According to r2SCAN, InGaPSb [P222₁] (in the InAlPSb lattice) has a shear modulus (Hill average) of 33.01 GPa, a Young's modulus (Hill average) of 83.28 GPa, a Poisson's ratio (Hill average) of 0.262, a longitudinal speed of sound in a polycrystal of 4.461 km/s, a transverse speed of sound in a polycrystal of 2.535 km/s and an elastic Debye temperature of 278.8 K.

According to PET-OMat-S (machine-learned potential), Pd₄AgAu₂ [C2/m] has a shear modulus (Hill average) of 35.29 GPa, a Young's modulus (Hill average) of 97.80 GPa, a highest zone-centre vibration of the computed cell of 188.4 cm⁻¹, an energy relative to the C2/c order of 0.220 meV/atom, a Poisson's ratio (Hill average) of 0.386 and a longitudinal speed of sound in a polycrystal of 3.754 km/s.

According to PET-OMAD-S (machine-learned potential), SbVO₄ [Cmc2₁] has a shear modulus (Hill average) of 30.34 GPa, a Young's modulus (Hill average) of 74.46 GPa, a Poisson's ratio (Hill average) of 0.227, a longitudinal speed of sound in a polycrystal of 4.066 km/s, a transverse speed of sound in a polycrystal of 2.416 km/s and an elastic Debye temperature of 342.3 K.

According to MACE-MPA-0 (machine-learned potential), Ir4HgAl3 [P4/mmm] (remark: doubtful: it relaxed to a cell whose proportions differ from the given one's by over 8%) has a shear modulus (Hill average) of 83.68 GPa, a Young's modulus (Hill average) of 225.5 GPa, an elastic constant C11 of 349.6 GPa, an elastic constant C12 of 173.5 GPa, an elastic constant C13 of 219.2 GPa and an elastic constant C33 of 293.9 GPa.